Computed values

According to DFT-r2SCAN, a sulfur atom occupying an oxygen lattice site next to an oxygen vacancy (SO–VO) in alpha-quartz silica in P3221 (total spin moment of 0 μB in the 0 charge state and 1 μB in the -1 charge state) (remark: the same atoms are lower as another defect; from an extrapolated curve; such barriers missed their lab check, and real ones can be far lower) has a classical electron capture barrier at charge 0 from the configuration coordinate diagram of 0.41 eV and a Marcus barrier for electron capture in charge state 0 of 0.40 eV. According to transition-state theory on rev-vdW-DF2//r2SCAN+rVV10, the reaction C2H4(g) → C2H4* (addition to dangling bonds; one C atom bonds to each site) at the two atoms of one dimer (bare Ge and bare Ge) on otherwise Cl-covered Si(001)-2×1 (2.36 nm² cell) (remark: r2SCAN+rVV10 missed its lab check on barriers) has a log10(rate/s⁻¹) per free site from the gas at 1 Torr, 600 °C of 4.5, a log10(rate/s⁻¹) per free site from the gas at 1 Torr, 800 °C of 4.0, a log10(rate/s⁻¹) per free site from the gas at 1 Torr, 1000 °C of 3.7, a common logarithm of the rate constant in s⁻¹ for the adsorbed reactant to cross the barrier at 400 °C of 10.4, a common logarithm of the rate constant in s⁻¹ for the adsorbed reactant to cross the barrier at 600 °C of 10.8 and a common logarithm of the rate constant in s⁻¹ for the adsorbed reactant to cross the barrier at 800 °C of 11.1. According to r2SCAN+rVV10, GaEt3 adsorbed on Si(100)-(2×1), with one F on each dimer atom (molecularly adsorbed at 0.85 per nm²) (remark: at best metastable, as a reacted form is lower in r2SCAN+rVV10) has a shortest Ga-F bond length between adsorbate and surface of 2.42 Å and a largest change in gallium-carbon bond length on adsorption of 0.016 Å. According to DFT (LDA), wurtzite Ga0.75Sc0.25N with 4.17% B on the cation sublattice (stress-free, Ga34Sc12B2N48 SQS supercell, one configuration) (remark: not checked against measurements) has a basal-plane static dielectric constant at fixed strain of 10.84 and an ε33^S (static) of 13.27. At the r2SCAN+rVV10 level, a surface Cu atom (bonded to 9 Cu, and to I of the adsorbate; level with the adsorbate-free surface's top heavy atom; one of 10 alike) beside reacted SnI4 (split into I2Sn (on Cu) and 2 × I (on Cu)) on bare Cu(111) (coverage 1.14 per nm²) (remark: other products may be lower) shows a minimum bond distance r_min(Cu–Cu) of 2.49 Å, a largest bonded Cu–Cu distance of 2.53 Å and a Cu(surface)-I(adsorbate) bond distance of 2.72 Å. At the r2SCAN + transition-state theory with r2SCAN vibrations level, the Ru vacancy on Al-terminated Os2Al3-type Ru2Al3(001) (ideal cut, lowest-energy termination) (remark: this method missed its lab check on pure metals' adatoms; uses lower magnetic states in which it wasn't relaxed) shows a decimal logarithm of the defect diffusivity in cm²/s at 300 °C of -28.6, a lg(δD) for surface mass transport, δD in cm³/s, T = 100 °C, stoichiometric crystal of -71.5, a lg(δD) for surface mass transport, δD in cm³/s, T = 300 °C, stoichiometric crystal of -49.4 and a lg(δD) for surface mass transport, δD in cm³/s, T = 400 °C, stoichiometric crystal of -43.3. At the rev-vdW-DF2 level, a 5-layer stack of BN in Ab Bc Ab Ca Ab stacking (sites lettered from the bottom, anions in capitals) (remark: not checked against measurements) shows a vacuum-aligned VBM (upper-side vacuum) of -5.952 eV and a CB edge position vs. top vacuum level of -1.770 eV. According to DFT-PBEsol, an yttrium atom occupying a tantalum lattice site (YTa) in WC-type tantalum nitride (remark: not checked against measurements) has a formation energy relative to the unstrained crystal at -1.5% hydrostatic volume strain of 185 meV, a formation energy relative to the unstrained crystal at +1.5% hydrostatic volume strain of -187 meV, a ΔEf at -2% biaxial strain in the (001) plane of 466 meV, a ΔEf at +2% biaxial strain in the (001) plane of -485 meV, a strain-induced shift in formation energy, uniaxial stress along [100], ε = -1% of 82 meV and a strain-induced shift in formation energy, uniaxial stress along [100], ε = +1% of -86 meV. According to HSE06 on r2SCAN+rVV10 geometries, wurtzite ZnO ((0001) film at -1% biaxial strain) (remark: this method missed its lab check) has a calculated band gap of 2.56 eV. According to HSE06 on r2SCAN geometries, an O atom (bonded to 3 In and 1 Zn; 3.86 Å from the defect) at interstitial H (charge +1; as a hydroxyl; nearest metals Zn at 2.4 Å, Zn at 2.5 Å, Ga at 2.6 Å, In at 2.8 Å and Zn at 2.8 Å) in amorphous InGaZnO4 (cooled at 270 K/ps) (remark: such values missed their lab check; a learned potential made the glass; includes a lasting rearrangement of the glass) has a ¹⁷O NMR quadrupolar coupling parameter C_Q of 2.64 MHz. According to DFT-HSE06, a titanium vacancy (VTi) in anatase (titanium dioxide) (charge -1, spin 1/2, about Cs symmetry, nucleus: Ti with 6 O at 1.85 to 2.04 Å, 2.04 Å from the atom with the most spin) (remark: this charge is never the stable one; the state is in doubt) has an isotropic hyperfine parameter a for ⁴⁷Ti of 2.89 MHz, an axial component of the ⁴⁷Ti hyperfine tensor, (A∥ − a_iso)/2 of 0.44 MHz, a ⁴⁷Ti QCC of 49.1 MHz, a η of 0.14, a N↑ − N↓ in the atom's Voronoi cell of -0.019 electrons and an atomic s spin population ρs (PAW sphere) of -0.001 electrons. According to PBE0-D3(BJ)//ωB97X-D3(BJ), the gas-phase dissociative electron attachment e⁻ + HfCpH3 → HfH3⁻ + Cp (remark: not checked against measurements; a ground state's spin is unsure) has an Eth (thermochemical, 0 K) of 4.36 eV. According to HSE06 on r2SCAN geometries, an In atom (bonded to 6 O; 2.65 Å from the defect) at an O vacancy holding two H (charge +2; as one H on metal and a hydroxyl; the missing O was bonded to 4 In; nearest metals In at 2.1 Å, In at 2.2 Å, In at 2.3 Å, In at 2.3 Å and In at 3.4 Å) in amorphous 10:1:1 indium-gallium-zinc oxide (remark: such values missed their lab check, which had only other elements; a learned potential made the glass) has a C_Q(¹¹⁵In) of 205 MHz. At the rev-vdW-DF2 level, WO2I/W(110) (remark: this method missed its lab check on binding energies; some starts fell apart, so it may be short-lived) shows an adsorption Gibbs free energy ΔG_ads(T, p) at T = 200 °C and p = 10 Pa, harmonic approximation of -3.96 eV, an adsorption Gibbs free energy ΔG_ads(T, p) at T = 300 °C and p = 10 Pa, harmonic approximation of -3.66 eV and an adsorption Gibbs free energy ΔG_ads(T, p) at T = 400 °C and p = 10 Pa, harmonic approximation of -3.36 eV. At the r2SCAN + spin-orbit coupling + Boltzmann transport with a constant relaxation time level, orthorhombic platinum silicide in Pnma (r²SCAN geometry, b < a < c setting) (remark: the same calculation in r2SCAN missed its lab check on Hall coefficients for a constant mean free path; the lattice has imaginary phonons at 295 K in one or more functionals; the mean Hall coefficient's sign depends on the scattering that is assumed) shows a low-field ordinary Hall constant at 295 K for a field applied along the a direction (positive if hole-like) of 2.66 ×10⁻¹⁰ m³/C, a low-field Hall coefficient R0 for H ∥ b at T = 295 K of -3.75 ×10⁻¹⁰ m³/C, a low-field ordinary Hall coefficient RH at 295 K for B ∥ c of 3.25 ×10⁻¹⁰ m³/C and an orientationally averaged weak-field ordinary Hall coefficient at 295 K of 0.720 ×10⁻¹⁰ m³/C. At the PW6B95-D3(BJ)//ωB97X-D3(BJ) level, the reactant complex of the gas-phase silylation AlCl3 + SiH2Cl2 → Al(SiHCl2)Cl2 + HCl (singlet) (remark: not checked against measurements) shows an enthalpy relative to the separated reactants at 298 K of -45.8 kJ mol⁻¹. At the DFT (LDA) level, Hf0.5Zr0.5O2:Pb (Pca2₁, 6.25% cation-site substitution, 3.12% of O sites vacant for charge balance) (zero stress, single Hf15Zr15Pb2O62 SQS, homogeneous polarization switching via Pbcm, O ions crossing the cation planes) (remark: the same calculation in r2SCAN+rVV10 missed its lab check; real films switch at far lower fields) shows an intrinsic coercive field for forward switching, from the steepest slope of the energy path of 16.4 MV/cm and an intrinsic coercive field for backward switching, from the steepest slope of the energy path of 16.2 MV/cm. According to HSE06 + a hydrogenic model with r2SCAN's band mass, an iodine atom occupying an arsenic lattice site (IAs) in indium arsenide (remark: spin-orbit coupling matters here, and is left out; this method missed its lab check) has a charge-state transition level (+/2+) referenced to the VBM of 0.42 eV, a charge-state transition level (+/2+) under the CBM of 0.01 eV, a charge-state transition level (0/+) referenced to the VBM of 0.43 eV and a charge-state transition level (0/+) under the CBM of 0.00 eV. According to r2SCAN+rVV10, Hf0.5Zr0.5O2 with the monoclinic P21/c structure, Gd acceptors on 12.5% of the cation sublattice, O-site vacancies (3.12%) providing charge compensation (on a (111) polar-phase template at +2% epitaxial strain, in its own energetically favored orientation, one Hf14Zr14Gd4O62 quasirandom configuration) has a Z*(Gd), mean of 4.01 e, a Z*(Hf), mean of 5.14 e, a Z*(Zr), mean of 5.20 e and a Z*(O), mean of -2.59 e. At the HSE06 (relaxed in HSE06) + transition-state theory with r2SCAN prefactors level, an O vacancy in amorphous In-Ga oxide (In:Ga = 1:1) (180-atom sample no. 2) (remark: a learned potential made the glass; not checked against measurements; corrected for the glass's own relaxation) shows an Arrhenius Ea of defect diffusivity D, charge +2, 100–400 °C of 1.13 eV and a log₁₀(D₀ / cm² s⁻¹) for charge state +2, 100–400 °C of -1.8. According to ωB97X-D3(BJ), gaseous SiHF2 (name: difluorosilyl radical) has a Si–H interatomic distance of 1.491 Å, a center-to-ligand Si-F separation of 1.598 Å, a ∠F–Si–F of 107 ° and an angle between the Si–F and Si–H bonds of 108 °. According to DFT-HSE06, a zirconium atom occupying a titanium lattice site (ZrTi) in cubic STO in Pm-3m (remark: this charge state isn't settled) has a nearest-neighbour distance dNN of Zr (neighbour: O), charge +1 of 2.04 Å, a Δr(Zr) from the lattice site, q = +1 of 0.03 Å, a nearest-neighbour distance dNN of Zr (neighbour: O), charge 0 of 2.05 Å and a Δr(Zr) from the lattice site, q = 0 of 0.00 Å. At the LAK on r2SCAN geometries level, an O atom (bonded to 1 In, 1 Ga and 1 Zn; 2.76 Å from the defect) at an O vacancy (charge 0; the missing O was bonded to 3 In; nearest metals In at 1.8 Å, In at 2.0 Å, In at 2.6 Å, Ga at 3.4 Å and Ga at 4.0 Å) in amorphous 1:2:1 indium-gallium-zinc oxide (remark: such values missed their lab check; a learned potential made the glass; includes a lasting rearrangement of the glass) shows a ¹⁷O NMR quadrupolar coupling parameter C_Q of 5.70 MHz. According to scalar-relativistic ωB97M-V, the isolated neutral Ni–Cd diatomic system (lowest electronic state found, relative to the separated-atom limit) (remark: not checked against measurements) has an interatomic potential energy U(r) at r = 0.7 Å of 609.4 eV, an interatomic potential energy U(r) at r = 0.8 Å of 367.7 eV, an interatomic potential energy U(r) at r = 0.9 Å of 231.8 eV, an interatomic potential energy U(r) at r = 1 Å of 148.5 eV, an interatomic potential energy U(r) at r = 1.1 Å of 95.77 eV and an interatomic potential energy U(r) at r = 1.2 Å of 61.75 eV.